Calculated properties

zinc-blende InP in F-43m, Zr on In's site, charge +1 / HSE06 / distance from Zr to P (the 4 nearest P): 2.54 Å / stretching force constant between Zr and P (the 4 nearest P): 7.5 eV/Å²